1. GaMo4Se4S4 (F-43m): r2SCAN meta-GGA CBM effective mass 12.00 m_e
2. triclinic Br$_{6}$PbTl$_{2}$Zn (P1): r2SCAN+rVV10 energy above the convex hull 58 meV per atom, atomisation energy per atom 2.80 eV atom⁻¹, density 5.61 g/cm^3, heat of formation with spin-orbit effects included -0.900 eV atom⁻¹
3. Cs5AuPoO2 (P4/mmm): r2SCAN+rVV10 number of electrons in occupied 5p states per Cs atom 5.9, VBM-referenced center of mass of the occupied Cs 5p partial DOS -9.15 eV, number of electrons in occupied 5d states per Au atom 9.4, VBM-referenced center of mass of the occupied Au 5d partial DOS -3.62 eV, number of electrons in occupied 6p states per Po atom 5.3, VBM-referenced center of mass of the occupied Po 6p partial DOS -1.10 eV
4. trigonal IrO$_{6}$RbTe (P312): r2SCAN meta-GGA maximum sphere-projected spin moment 0.83 μ_B
5. tetragonal CuGe$_{2}$IrSr (I$\bar{4}$m2): r2SCAN meta-GGA average partial charge on strontium by Bader partitioning 1.40 e, average partial charge on iridium by Bader partitioning -1.02 e, average partial charge on copper by Bader partitioning 0.01 e, average partial charge on germanium by Bader partitioning -0.19 e
6. triclinic C$_{12}$H$_{12}$FN$_{5}$O$_{3}$ (P$\bar{1}$): r2SCAN+rVV10 V$_{zz}$(F) 27.5 ×10²¹ V/m², F quadrupolar asymmetry parameter η$_{Q}$ 0.22
7. triclinic Cu$_{2}$MnZn$_{8}$ (P$\bar{1}$): r2SCAN meta-GGA maximum sphere-projected spin moment 3.64 μ_B
8. hexagonal Co$_{3}$Mo$_{2}$Si (P6$_{3}$/mmc): r2SCAN meta-GGA unscreened plasma frequency 2.77 eV, rms Fermi velocity ⟨v_F²⟩^(1/2) 1.87 ×10⁵ m/s, ρλ 13.2 ×10⁻¹⁶ Ω m², plasma frequency along the direction where it is lowest 2.58 eV, plasma frequency along the direction where it is highest 3.11 eV, product of bulk resistivity and mean free path (ρ$_{0λ}$) along the optimal axis 11.2 ×10⁻¹⁶ Ω m²